With rSCAN, we obtain for ordered Sn<sub>0.25</sub>Si<sub>0.25</sub>Ge<sub>0.5</sub> (Pm, #6) an average DOS within approximately ±0.4 eV of the Fermi level of 0.043 states/eV per atom.

Calculations on Co2 Gd1 Ni3 (Cmmm, #65) with PBEsol (remark: not the ground state) yield an average DOS within approximately ±0.4 eV of the Fermi level of 1.192 states/eV per atom, a spin polarisation of the electronic states near the Fermi level of -48.38 %, a highest spin magnetic moment among all atomic sites of 6.694 μ_B and an excess enthalpy over a mechanical mixture of P6/mmm GdCo<sub>5</sub> and P6/mmm GdNi<sub>5</sub> of 5.895 meV/atom.

Calculations on Ag4 Li3 Zn1 (Im-3m, #229) with PBE+D3(BJ) yield an average DOS within approximately ±0.4 eV of the Fermi level of 0.296 states/eV per atom.

Calculations on Al2 B3 In1 Sb6 (Cm, #8) with r2SCAN+rVV10 yield an average DOS within approximately ±0.4 eV of the Fermi level of 0.081 states/eV per atom.

Calculations on As substituting for O (next to 1 Nb and 2 W) in Nb2WMoO8 (Pmmm) (12.5% As) with revPBE yield an average DOS within approximately ±0.4 eV of the Fermi level of 0.508 states/eV per atom.

With LAK, we obtain for Pd<sub>Co</sub> (next to 4 Si and 4 V) in Co3 Si4 V2 (P-3m1, #164) (Pd doping level: 16.7%) an average DOS within approximately ±0.4 eV of the Fermi level of 0.507 states/eV per atom.

Calculations on Zn<sub>Al</sub> in Al1 Ru2 Ta1 (P4/mmm, #123) (1 out of 8) with r2SCAN yield an average DOS within approximately ±0.4 eV of the Fermi level of 0.167 states/eV per atom.

Calculations on neutral Vac<sub>Nb</sub> in Co2 Nb1 (Fd-3m, #227) (24 atoms/cell) with PBE yield an average DOS within approximately ±0.4 eV of the Fermi level of 1.425 states/eV per atom, a total magnetization of the cell of 0.081 μ_B and a highest spin magnetic moment among all atomic sites of 0.011 μ_B.

Calculations on F1 K1 N2 W1 (Pmmm, #47) with vdW-DF-cx yield an average DOS within approximately ±0.4 eV of the Fermi level of 0.299 states/eV per atom.

With PBE, we obtain for Pt1 Te1 (R-3m, #166) an average DOS within approximately ±0.4 eV of the Fermi level of 0.445 states/eV per atom.

Calculations on Co1 Ni2 Ru1 Si8 (P4/mmm, #123) with RPBE yield an average DOS within approximately ±0.4 eV of the Fermi level of 0.283 states/eV per atom.

Calculations on epsilon-TaN (P-62m, #189) with PBEsol yield an average DOS within approximately ±0.4 eV of the Fermi level of 0.117 states/eV per atom.